Simulation summary

* first transition state in the aqueous oxidation of the Si-Si bond of SiHF-Si on an edge of a ten-atom cage cut from silicon and capped with H, as on a (100) face (a cluster model of silicon) by ClO⁻, 3 further explicit waters, etchant at 1 mol/L, multistep oxidation; at this point: Si-O forms: B3LYP-D4/C-PCM Si-Si distance (bond to the leaving group) 2.342 Å, magnitude of the imaginary frequency 40 cm-1, Si-O distance (forming bond) 2.677 Å, angle between the forming bond and the bond to the leaving group 88 degrees
* corundum (Al2O3), Si substituting for Al complexed with C substituting for Al, charge -1, spin 1/2, about C1 symmetry, nucleus: Al with 6 O at 1.83 to 2.10 Å, 3.13 Å from the atom with the most spin: DD-PBE0 on HSE06 geometries quadrupole coupling eQVzz/h of ²⁷Al 5.09 MHz, net spin on the atom (in its Voronoi cell) 0.005 electrons
* amorphous Ga-Zn-O with Ga:Zn = 1:5, Zn atom (bonded to 4 O at 1.94 to 2.03 Å), defect-free, quenched sample 6: HSE06 on r²SCAN geometries (remark: such values missed their lab check; a learned potential made the glass) quadrupole coupling C_Q of ⁶⁷Zn -17.3 MHz
* COOH_ads on rhodium (100): optB88-vdW//rev-vdW-DF2 (remark: the same calculation in rev-vdW-DF2 missed its lab check) formation energy (against H2O(g), CH4(g) and H2(g)) 0.89 eV
* amorphous Ga2O3 (a-Ga2O3), O atom (bonded to 3 Ga; 3.59 Å from the defect) at an O vacancy (charge 0; the missing O was bonded to 3 Ga; nearest metals Ga at 1.4 Å, Ga at 1.8 Å, Ga at 2.2 Å, Ga at 2.8 Å and Ga at 3.0 Å): HSE06 on r²SCAN geometries (remark: such values missed their lab check; a learned potential made the glass) quadrupole coupling C_Q of ¹⁷O 4.80 MHz
* 3C-CSi [F-43m, No. 216], Y substituting for Si, neutral, 1 unpaired electron: r2SCAN displacement of Y from the lattice site 0.16 Å
* monoclinic HfO2 [P21/c, No. 14], interstitial H atom complexed with Ta substituting for Hf, in its lowest form at each charge: DD-r²SCAN (remark: the pair may not be bound; not checked against measurements) transition level above valence band (+2/0) 4.10 eV, pressure coefficient of the transition level's height above the valence band (+2/0) 7 meV/GPa, pressure coefficient of the transition level's depth below the conduction band (+2/0) 0 meV/GPa
* a Ge dangling bond (backed by two Ge and one O) near the interface of GeO2 on Ge(001), 0.9 Å into the Ge from interface 1, total charge 0, reaction: among the atoms of Ge-H + HCl, a step that breaks Ge-H and O-H and forms Ge-Cl and H-H: r²SCAN+rVV10 (remark: one path at one site in one model; a more direct path may be much lower; not checked against measurements) forward barrier 1.13 eV
* amorphous Si3N4 with 4.3 NH2 and 4.3 NH per nm², reaction NH2* + H2S → SH* + NH3 (surface group's replacement), 1.16 nm² cell: transition-state theory on r²SCAN+rVV10 (remark: not checked against measurements; a higher saddle may lie on the way; its edge-sharing tetrahedra may be unusually reactive; one patch of a glass that a learned potential made) log10 of the rate of crossing the barrier in s⁻¹ (from the gas at 1 Torr, per free site, 100 °C) -6.4, log10 of the rate of crossing the barrier in s⁻¹ (from the gas at 1 Torr, per free site, 200 °C) -4.7, log10 of the rate of crossing the barrier in s⁻¹ (from the gas at 1 Torr, per free site, 300 °C) -3.6, log10 of the rate of crossing the barrier in s⁻¹ (from the gas at 1 Torr, per free site, 400 °C) -2.8, log10 of the rate constant of crossing the barrier in s⁻¹ (from the adsorbed state, 100 °C) -2.8, log10 of the rate constant of crossing the barrier in s⁻¹ (from the adsorbed state, 200 °C) 0.2
* N-doped γ-InSe (space group R3m), 6.25% N on the Se sublattice, 1.1×10²¹ cm⁻³, bulk layered crystal, periodic array of neutral dopants, site beside 3 In (in its layer's upper half, along z), at the undoped r2SCAN+rVV10 lattice, site symmetry 3m, no spin-orbit coupling: TASK on r²SCAN+rVV10 geometries (remark: not checked against measurements; another form is close in energy, and other methods may prefer it; its carriers are neither clearly free nor bound; the valence band edge is ill-defined) shift on doping of the lowest level into which the valence band edge splits (minority spin) -0.688 eV, spectral weight of the lowest level into which the valence band edge splits (minority spin) 28 %, shift on doping of the second-lowest level into which the valence band edge splits (minority spin) 0.373 eV, spectral weight of the second-lowest level into which the valence band edge splits (minority spin) 64 %
* amorphous In-Ga-Zn-O (In:Ga:Zn = 1:1:4), O atom (bonded to 1 Ga and 3 Zn; 3.86 Å from the defect) at an O vacancy holding two H (charge +2; as one H on metal and a hydroxyl; the missing O was bonded to 1 In, 1 Ga and 2 Zn; nearest metals Ga at 1.9 Å, Zn at 2.0 Å, In at 2.6 Å, Ga at 3.3 Å and Zn at 3.5 Å): r2SCAN (remark: such values missed their lab check; a learned potential made the glass; the structure isn't a minimum in HSE06; the sign means little, as η is near 1) quadrupole coupling C_Q of ¹⁷O 1.43 MHz, field-gradient asymmetry η 0.99
* a regular O atom near the interface of Si4O5N2 on Si(001), 0.2 Å into the Si from interface 1, total charge +1, reaction: H in a bond of the channel → H on the interface's O: r2SCAN (remark: one path at one site in one model; an end point may not be fully relaxed; more than one step, with one saddle converged; not checked against measurements) reverse barrier 1.04 eV
* MoO2(acac)2 adsorbed on Mo(321), acac: acetylacetonate: rev-vdW-DF2 (remark: some starts fell apart, so it may be short-lived) C-H bond length within the adsorbate 1.15 Å
* amorphous Al2O3 layer between (110)-oriented tungsten electrodes with an additional 6.2 oxygen atoms per square nanometre, O atom (bonded to 1 Si at 1.61 Å and 2 Al at 1.83 to 1.97 Å; bonded to the added Si; 3.8 Å into the amorphous Al2O3 from the electrode's outer plane) at Si on Al's site (3.1 Å into the amorphous Al2O3 from the electrode's outer plane) in a stack: PBEsol ΔSCF on r²SCAN geometries (remark: atoms' shifts narrowly missed their lab check; one small model of the interface; the stack has a lower, rebuilt form; includes a wider rearrangement of the stack; the shift's zero is unsure by a few tenths of an eV) core-level O 1s binding-energy shift (relative to the mean line 3 to 5.5 Å from the metal in the amorphous Al2O3 without the defect) 0.79 eV, initial-state part of the O 1s shift (relative to the mean line 3 to 5.5 Å from the metal in the amorphous Al2O3 without the defect) 0.66 eV, final-state (screening) part of the O 1s shift (relative to the mean line 3 to 5.5 Å from the metal in the amorphous Al2O3 without the defect) 0.13 eV
* bixbyite In2O3, Os substituting for In, charge +2, spin 3/2, on the In site with 6 O at a mean 2.18 Å, about S6 symmetry, nucleus: O with 1 Os at 1.97 Å and 3 In at 2.24 to 2.33 Å, 1.97 Å from the atom with the most spin, mean of 6 alike: HSE06 isotropic ¹⁷O hyperfine coupling a -2.35 MHz, axial ¹⁷O hyperfine coupling b (A∥ = a + 2b) 3.16 MHz, quadrupole coupling eQVzz/h of ¹⁷O -3.63 MHz, field-gradient asymmetry η 0.38, net spin on the atom (in its Voronoi cell) 0.107 electrons, net s spin on the atom (in its PAW sphere) 0.001 electrons
* amorphous In-Ga-Zn-O (In:Ga:Zn = 2:1:2), O atom (bonded to 3 In and 1 Zn; 3.26 Å from the defect) at an O vacancy (charge +2; the missing O was bonded to 2 In, 1 Ga and 1 Zn; nearest metals Zn at 2.0 Å, Ga at 2.5 Å, In at 2.6 Å, In at 2.7 Å and Ga at 2.8 Å): HSE06 on r²SCAN geometries (remark: such values missed their lab check; a learned potential made the glass) quadrupole coupling C_Q of ¹⁷O -3.13 MHz
* gas-phase reaction NbF4I + HI → NbF3I2 + HF: r²SCAN-D4//ωB97X-D3(BJ) (remark: the same calculation in ωB97M-V missed its lab check on activation energies; the saddle lies below the separated products) activation enthalpy at 298 K (from separated reactants, singlet path) 26.6 kJ/mol
* bare W(110), band of the Mo-Cl stretch of Cl bonded to Mo (one mode per cell) at the reacting site before the step MoO2Cl* → MoO2* + Cl* (earlier: MoO2Cl2 dissociates at its bond to Cl), 1.1 nm² cell: r²SCAN+rVV10 (remark: such values missed their lab check in r2SCAN+rVV10; other bonds also changed, which the equation doesn't show) harmonic wavenumber 376 cm-1
* CZr [Fm-3m, No. 225], vacancy-mediated migration of Cr, on Zr's site, paired with a vacancy of Zr, rich limits set by the pure elements or spontaneous vacancies, ignoring other compounds: RPBE on r²SCAN geometries (remark: the same calculation in r2SCAN missed its lab check; a lower path may be missing; diffusion in real samples may be far faster) activation energy of diffusion with equilibrium vacancies (Zr-rich) 9.91 eV, activation energy of diffusion with equilibrium vacancies (C-rich) 9.03 eV
* RuCp2 adsorbed on bare IrO2(110), coverage 0.83 per nm², intact: r²SCAN+rVV10 (remark: this method missed its lab check; partly dissociated, with a bond stretched by over 18%; distant slab atoms move, so it may depend on the cell's size; the thin slab distorts) adsorption energy (negative if bound) -3.31 eV
* gas-phase reaction Sc(NH2)Br2 + NH3 → Sc(NH2)2Br + HBr: collision-limit rate theory on PW6B95-D3(BJ)//ωB97X-D3(BJ) (remark: the same calculation in ωB97M-V missed its lab check on rates; no saddle was found, and the real rate may be far lower; the pair may be trapped as a complex) log10 of an upper bound on the rate constant in cm³ molecule⁻¹ s⁻¹ (100 °C, high-pressure limit) -24.8, log10 of an upper bound on the rate constant in cm³ molecule⁻¹ s⁻¹ (200 °C, high-pressure limit) -21.4, log10 of an upper bound on the rate constant in cm³ molecule⁻¹ s⁻¹ (300 °C, high-pressure limit) -19.2, log10 of an upper bound on the rate constant in cm³ molecule⁻¹ s⁻¹ (400 °C, high-pressure limit) -17.6
* bare Cu2O(111), surface Cu atom (bonded to H and O, and to 2 Si of the adsorbate; 0.1 Å below the adsorbate-free surface's top heavy atom) beside reacted Si2H6 (split into SiH3 (on Cu and O) and SiH3 (on Cu)), coverage 0.81 per nm²: PBEsol ΔSCF on r²SCAN+rVV10 geometries (remark: its lab check passed, but had no case like this; another termination may be more stable; the surface is metastable, as it has a lower form; includes a rearrangement of the slab; its calibration, in a metal, may not carry over; other products may be lower; less sure for a transition metal in a compound) core-level Cu 2p3/2 binding energy (from the vacuum level of the adsorbate-free surface, calibrated to one measured line) 938.33 eV
* non-crystalline Na2Si2O5, one triplet O2 molecule: transition-state theory on r²SCAN+rVV10 (remark: not checked against measurements; a learned potential made the glass; the search can miss sites where the gas takes an electron or reacts; uncertain by an order of magnitude or more; a real film may be far more permeable; in some cells a lower path may be missing, or one of the path's saddles is unconfirmed, so the barrier may be too low) log10 of the permeability in mol/(m s Pa) (dilute gas, 25 °C, median over 5 cells) -36.6, log10 of the permeability in mol/(m s Pa) (dilute gas, 200 °C, median over 5 cells) -28.8, log10 of the permeability in mol/(m s Pa) (dilute gas, 400 °C, median over 5 cells) -24.8
* a shorted capacitor of wurtzite Al0.67Sc0.33N (0001) between Ti-ended TiN(111) electrodes, 8 cation planes thick, ordered alloy with zigzag chains of the rarer cation, rock-salt TiN strained to fit the film, abrupt single-domain model, with Nb in place of the metal of the electrode's first plane at its top interface, at the bottom electrode: TASK on r²SCAN+rVV10 geometries (remark: the same calculation in r2SCAN+rVV10 missed its lab check; the electrode is strained by up to 5.6%; includes any change in the interface's bonding) change in the electron barrier on polarization switching (pointing away from the electrode minus toward it) -1.18 eV
* amorphous Ga-Zn-O with Ga:Zn = 2:1, O atom (bonded to 2 Ga and 1 Zn; 2.94 Å from the defect) at an O vacancy (charge 0; the missing O was bonded to 2 Ga and 1 Zn; nearest metals Ga at 1.4 Å, Ga at 1.5 Å, Zn at 2.1 Å, Zn at 3.1 Å and Ga at 3.1 Å): HSE06 on r²SCAN geometries (remark: such values missed their lab check; a learned potential made the glass) quadrupole coupling C_Q of ¹⁷O 4.49 MHz
* amorphous In-Zn oxide (In:Zn = 2:1), In atom (bonded to 5 O; 3.45 Å from the defect) at an O vacancy (charge 0; the missing O was bonded to 3 In; nearest metals In at 1.7 Å, In at 2.1 Å, In at 3.4 Å, In at 3.6 Å and In at 3.8 Å): HSE06 on r²SCAN geometries (remark: such values missed their lab check, which had only other elements; a learned potential made the glass; it may ionize in a larger cell) quadrupole coupling C_Q of ¹¹⁵In 111 MHz
* GaAl7N8 [Cm], Gd on Ga's site, an ordered alloy: HSE06 emission width at 300 K (electron capture at charge +1) 0.58 eV
* wurtzite GaN [P63mc], Ca on Ga's site next to Fe on Ga's site, charge 0, spin 2, about Cs symmetry: HSE06 net spin on all the Ca atoms -0.01 electrons, net spin on all the Fe atoms 3.69 electrons, net spin on all the Ga atoms 0.12 electrons, net spin on all the N atoms 0.19 electrons
* HfSiO4 [I41/amd], N on O's site next to Ti on Hf's site, charge 0, spin 1/2, about Cs symmetry, nucleus: Ti with 7 O at 2.01 to 2.27 Å and 1 N at 2.06 Å, part of the defect, 2.06 Å from the atom with the most spin: r²SCAN on HSE06 geometries (remark: transition-metal guests' couplings missed their lab check; in a test radical the isotropic part was over 25% off the all-electron value) isotropic ⁴⁷Ti hyperfine coupling a 6.87 MHz, axial ⁴⁷Ti hyperfine coupling b (A∥ = a + 2b) -0.38 MHz
* Hf0.5Zr0.5O2:(Sc,Cl) in the polar Pca2₁ phase, 6.25% cation-site Sc and 3.12% anion-site Cl, stress-free, one quasi-random Hf15Zr15Sc2O62Cl2 cell: r²SCAN+rVV10 effective coordination number of Sc 5.9, mean bond length of Sc 2.137 Å, effective coordination number of Hf 6.7, mean bond length of Hf 2.138 Å, effective coordination number of Zr 6.6, mean bond length of Zr 2.149 Å
* Zn diffusion along the coincidence interface of Ru(0001) with O-terminated α-quartz SiO2(0001), matched at 13:4 surface cells, rotated by 13.9°, SiO2 strained by -0.9% and -0.9%: RPBE (remark: the same calculation in r2SCAN missed its lab check; an idealized interface; metastable, as the host can rebuild around the defect) segregation energy from its most stable site in bulk Ru (negative if bound) -1.13 eV
* the reaction NH3* + O* → NH2* + OH* on Ru(10-15) precovered with 8.9 O per nm², 1.35 nm² cell: RPBE//rev-vdW-DF2 (remark: the layer rearranges into a higher form than its reference, and a lower one may exist; the search may have missed a lower arrangement of the layer) activation barrier from the separately adsorbed reactants 1.22 eV